DFT results

Q: What does DD-PBE0 on HSE06 geometries give for a Ga_{Si} center in 4H-silicon carbide in P63mc (4H polytype, charge 0, spin 1/2, on the hexagonal site of Si, about C1 symmetry, nucleus: C with 3 Si at 1.85 to 1.87 Å and 1 Ga at 2.01 Å, 3.26 Å from the atom with the most spin)?
A: The A_iso(¹³C) is 7.90 MHz, the ¹³C anisotropic hyperfine parameter b (A∥ = a + 2b) is 11.5 MHz and the Voronoi spin population of the atom is 0.110 electrons.

Q: What does HSE06 give for a Ti_{C} center in cubic diamond (carbon) (charge -1, spin 1/2, about D2d symmetry, nucleus: C with 4 C at 1.54 Å, 4.36 Å from the atom with the most spin, mean of 8 alike)?
A: The A_iso(¹³C) is 1.80 MHz, the ¹³C anisotropic hyperfine parameter b (A∥ = a + 2b) is 0.27 MHz and the Voronoi spin population of the atom is 0.001 electrons.

Q: What does r2SCAN on HSE06 geometries give for C_{Si}–H_{i} in zinc-blende GeSi (an ordered alloy, charge 0, spin 1/2, about C3v symmetry, nucleus: C with 1 H at 1.11 Å and 3 Ge at 2.05 Å, part of the defect, 3.27 Å from the atom with the most spin) (remark: in a test radical the isotropic part was over 25% off the all-electron value)?
A: The A_iso(¹³C) is 108 MHz and the ¹³C anisotropic hyperfine parameter b (A∥ = a + 2b) is 6.39 MHz.

Task: estimate the r2SCAN on HSE06 geometries result for C on O's site next to F on O's site in monoclinic HfO2 in P21/c (charge +2, spin 1/2, on the O site with 3 Hf at a mean 2.08 Å and the O site with 3 Hf at a mean 2.08 Å, about C1 symmetry, nucleus: C with 1 O at 1.45 Å and 2 Hf at 2.18 to 2.20 Å, part of the defect and with the most spin) (remark: in a test radical the isotropic part was over 25% off the all-electron value).
Answer: A_iso(¹³C) 166 MHz and ¹³C anisotropic hyperfine parameter b (A∥ = a + 2b) 66.1 MHz

Task: estimate the r2SCAN on HSE06 geometries result for Sn on Si's site next to interstitial C in diamond cubic Si in Fd-3m (charge -1, spin 1/2, about Cs symmetry, nucleus: C with 3 Si at 1.76 to 1.79 Å, part of the defect, 1.76 Å from the atom with the most spin) (remark: probably depends on the cell's size; in a test radical the isotropic part was over 25% off the all-electron value).
Answer: A_iso(¹³C) 3.22 MHz and ¹³C anisotropic hyperfine parameter b (A∥ = a + 2b) 0.98 MHz

Q: What does HSE06 give for Al_{Si}–C_{Si} in beta-silicon nitride (charge 0, spin 1/2, about C1 symmetry, nucleus: C with 3 N at 1.35 to 1.41 Å, part of the defect, 2.58 Å from the atom with the most spin)?
A: The A_iso(¹³C) is 0.16 MHz, the ¹³C anisotropic hyperfine parameter b (A∥ = a + 2b) is 0.78 MHz and the Voronoi spin population of the atom is -0.001 electrons.